DFT results

formula	space group	method	formation energy [eV/atom]
B5AsSb4	R3m, rhombohedral	PBEsol	0.33